Computed values

La4RhPd (P4/mcc) / GGA-PBEsol / C33 43.87 GPa / C44 6.46 GPa / Poisson's ratio (Voigt–Reuss–Hill average) 0.438 / longitudinal sound velocity vl (polycrystalline) 2.717 km s⁻¹ / transverse acoustic velocity vT in polycrystalline form 0.900 km s⁻¹ / Debye temperature (elastic) 101.8 K
Ca4LaSe5 (I4/mmm) / GGA-PBEsol / C33 129.9 GPa / C44 25.30 GPa / Poisson's ratio (Voigt–Reuss–Hill average) 0.245 / longitudinal sound velocity vl (polycrystalline) 4.823 km s⁻¹ / transverse acoustic velocity vT in polycrystalline form 2.802 km s⁻¹ / Debye temperature (elastic) 313.6 K
Ir7Rh2 (P-31m) / GGA-PBEsol / C33 723.7 GPa / C44 203.8 GPa / Poisson's ratio (Voigt–Reuss–Hill average) 0.245 / longitudinal sound velocity vl (polycrystalline) 5.707 km s⁻¹ / transverse acoustic velocity vT in polycrystalline form 3.316 km s⁻¹ / Debye temperature (elastic) 455.4 K
TiTa2NbC4 (I-4m2) / GGA-PBEsol / C33 730.1 GPa / C44 191.3 GPa / Poisson's ratio (Voigt–Reuss–Hill average) 0.208 / longitudinal sound velocity vl (polycrystalline) 7.699 km s⁻¹ / transverse acoustic velocity vT in polycrystalline form 4.676 km s⁻¹ / Debye temperature (elastic) 697.6 K
PtCu6 (R-3) / GGA-PBEsol / C33 304.5 GPa / C44 47.66 GPa / Poisson's ratio (Voigt–Reuss–Hill average) 0.359 / longitudinal sound velocity vl (polycrystalline) 4.765 km s⁻¹ / transverse acoustic velocity vT in polycrystalline form 2.236 km s⁻¹ / Debye temperature (elastic) 327.8 K
Sc2PdGa3 (P6_3/mmc) / GGA-PBEsol / C33 214.6 GPa / C44 65.05 GPa / Poisson's ratio (Voigt–Reuss–Hill average) 0.265 / longitudinal sound velocity vl (polycrystalline) 5.383 km s⁻¹ / transverse acoustic velocity vT in polycrystalline form 3.042 km s⁻¹ / Debye temperature (elastic) 394.5 K
Sc3In3TiSe8 (R-3m) / GGA-PBEsol / C33 69.40 GPa / C44 29.58 GPa / Poisson's ratio (Voigt–Reuss–Hill average) 0.218
Hf2NiZnN (P4/nmm) / GGA-PBEsol / C33 288.0 GPa / C44 107.2 GPa / Poisson's ratio (Voigt–Reuss–Hill average) 0.306 / longitudinal sound velocity vl (polycrystalline) 4.966 km s⁻¹ / transverse acoustic velocity vT in polycrystalline form 2.624 km s⁻¹ / Debye temperature (elastic) 366.3 K
NbCoP (P-62m) / GGA-PBEsol / C33 374.0 GPa / C44 147.8 GPa / Poisson's ratio (Voigt–Reuss–Hill average) 0.289 / longitudinal sound velocity vl (polycrystalline) 7.181 km s⁻¹ / transverse acoustic velocity vT in polycrystalline form 3.912 km s⁻¹ / Debye temperature (elastic) 559.4 K
Ti4C3S (P63/mmc) / HSE / C33 447.5 GPa / C44 183.7 GPa / Poisson's ratio (Voigt–Reuss–Hill average) 0.194
SrB2C2 (I4/mcm) / GGA-PBEsol / C33 153.2 GPa / C44 61.36 GPa / Poisson's ratio (Voigt–Reuss–Hill average) 0.210 / longitudinal sound velocity vl (polycrystalline) 8.309 km s⁻¹ / transverse acoustic velocity vT in polycrystalline form 5.034 km s⁻¹ / Debye temperature (elastic) 731.6 K
NbWMo3 (I4mm) / GGA-PBEsol / C33 466.6 GPa / C44 101.4 GPa / Poisson's ratio (Voigt–Reuss–Hill average) 0.304 / longitudinal sound velocity vl (polycrystalline) 6.013 km s⁻¹ / transverse acoustic velocity vT in polycrystalline form 3.191 km s⁻¹ / Debye temperature (elastic) 423.1 K
Sn3PtS8 (P-3m1) / rVV10 / C33 33.86 GPa / C44 12.55 GPa / max. Γ phonon freq. (computed cell) 311.6 cm⁻¹ / mixing energy relative to SnS2 and PtS2 in the P-3m1 structure -19.88 meV atom⁻¹ / Poisson's ratio (Voigt–Reuss–Hill average) 0.252
La4Au2Ag3 (P-3m1) / GGA-PBEsol / C33 75.06 GPa / C44 14.95 GPa / Poisson's ratio (Voigt–Reuss–Hill average) 0.371 / longitudinal sound velocity vl (polycrystalline) 3.043 km s⁻¹ / transverse acoustic velocity vT in polycrystalline form 1.380 km s⁻¹ / Debye temperature (elastic) 159.3 K
Sc9Al3O2 (P-3m1) / GGA-PBEsol / C33 177.4 GPa / C44 52.37 GPa / Poisson's ratio (Voigt–Reuss–Hill average) 0.243
Ti2HfCN2 (P-3m1) / HSE / C33 526.9 GPa / C44 212.2 GPa / Poisson's ratio (Voigt–Reuss–Hill average) 0.213
Ti2Nb2CN3 (P4mm) / GGA-PBEsol / C33 703.3 GPa / C44 148.1 GPa / Poisson's ratio (Voigt–Reuss–Hill average) 0.244 / longitudinal sound velocity vl (polycrystalline) 9.070 km s⁻¹ / transverse acoustic velocity vT in polycrystalline form 5.279 km s⁻¹ / Debye temperature (elastic) 806.9 K
SrPdP (P63/mmc) / GGA-PBEsol / C33 106.0 GPa / C44 33.33 GPa / Poisson's ratio (Voigt–Reuss–Hill average) 0.316 / longitudinal sound velocity vl (polycrystalline) 4.716 km s⁻¹ / transverse acoustic velocity vT in polycrystalline form 2.446 km s⁻¹ / Debye temperature (elastic) 293.4 K
Hf6GeAs2 (P-62m) / GGA-PBEsol / C33 219.8 GPa / C44 84.96 GPa / Poisson's ratio (Voigt–Reuss–Hill average) 0.279 / longitudinal sound velocity vl (polycrystalline) 4.414 km s⁻¹ / transverse acoustic velocity vT in polycrystalline form 2.446 km s⁻¹ / Debye temperature (elastic) 305.3 K
Pt2Ag3 (I4/mmm) / GGA-PBEsol / C33 206.0 GPa / C44 62.52 GPa / Poisson's ratio (Voigt–Reuss–Hill average) 0.378 / longitudinal sound velocity vl (polycrystalline) 3.979 km s⁻¹ / transverse acoustic velocity vT in polycrystalline form 1.765 km s⁻¹ / Debye temperature (elastic) 236.1 K
Zr5Ge3N (P6_3/mcm) / GGA-PBEsol / C33 274.5 GPa / C44 94.55 GPa / Poisson's ratio (Voigt–Reuss–Hill average) 0.229
Hf3MoRu2 (P4/mmm) / GGA-PBEsol / C33 338.1 GPa / C44 81.40 GPa / Poisson's ratio (Voigt–Reuss–Hill average) 0.308 / longitudinal sound velocity vl (polycrystalline) 4.808 km s⁻¹ / transverse acoustic velocity vT in polycrystalline form 2.532 km s⁻¹ / Debye temperature (elastic) 328.4 K
ScPt3Ga3 (R-3) / GGA-PBEsol / C33 234.9 GPa / C44 62.52 GPa / Poisson's ratio (Voigt–Reuss–Hill average) 0.321 / longitudinal sound velocity vl (polycrystalline) 4.466 km s⁻¹ / transverse acoustic velocity vT in polycrystalline form 2.291 km s⁻¹ / Debye temperature (elastic) 301.6 K
alpha-ditantalum carbide (P-3m1) / HSE / C33 546.0 GPa / C44 135.3 GPa / Poisson's ratio (Voigt–Reuss–Hill average) 0.272 / longitudinal sound velocity vl (polycrystalline) 5.634 km s⁻¹ / transverse acoustic velocity vT in polycrystalline form 3.152 km s⁻¹ / Debye temperature (elastic) 436.1 K
Ti3Co2Ga3 (P-62m) / GGA-PBEsol / C33 215.5 GPa / C44 95.56 GPa / Poisson's ratio (Voigt–Reuss–Hill average) 0.277 / longitudinal sound velocity vl (polycrystalline) 6.081 km s⁻¹ / transverse acoustic velocity vT in polycrystalline form 3.378 km s⁻¹ / Debye temperature (elastic) 465.5 K
NiCu2Sn4 (R-3m) / GGA-PBEsol / C33 140.4 GPa / C44 42.17 GPa / Poisson's ratio (Voigt–Reuss–Hill average) 0.329 / longitudinal sound velocity vl (polycrystalline) 4.113 km s⁻¹ / transverse acoustic velocity vT in polycrystalline form 2.078 km s⁻¹ / Debye temperature (elastic) 259.4 K
Ti5Rh4Pd (P4/mmm) / GGA-PBEsol / C33 260.5 GPa / C44 56.48 GPa / Poisson's ratio (Voigt–Reuss–Hill average) 0.381 / longitudinal sound velocity vl (polycrystalline) 5.576 km s⁻¹ / transverse acoustic velocity vT in polycrystalline form 2.445 km s⁻¹ / Debye temperature (elastic) 336.4 K
Zr2NbSb (P4/mmm) / r²SCAN / C33 221.2 GPa / C44 61.03 GPa / Poisson's ratio (Voigt–Reuss–Hill average) 0.282 / longitudinal sound velocity vl (polycrystalline) 5.183 km s⁻¹ / transverse acoustic velocity vT in polycrystalline form 2.857 km s⁻¹ / Debye temperature (elastic) 342.8 K
LaRhCoAs2 (P4/nmm) / GGA-PBEsol / C33 241.4 GPa / C44 90.13 GPa / Poisson's ratio (Voigt–Reuss–Hill average) 0.282
HfPd5Al (P4/mmm) / optB88-vdW / C33 222.1 GPa / C44 72.51 GPa / Poisson's ratio (Voigt–Reuss–Hill average) 0.317
LaAg4Al2 (I4/mmm) / GGA-PBEsol / C33 192.8 GPa / C44 32.80 GPa / Poisson's ratio (Voigt–Reuss–Hill average) 0.337 / longitudinal sound velocity vl (polycrystalline) 4.308 km s⁻¹ / transverse acoustic velocity vT in polycrystalline form 2.136 km s⁻¹ / Debye temperature (elastic) 268.7 K
YAgAl (P-6m2) / GGA-PBEsol / C33 106.4 GPa / C44 44.30 GPa / Poisson's ratio (Voigt–Reuss–Hill average) 0.262 / longitudinal sound velocity vl (polycrystalline) 4.923 km s⁻¹ / transverse acoustic velocity vT in polycrystalline form 2.797 km s⁻¹ / Debye temperature (elastic) 335.7 K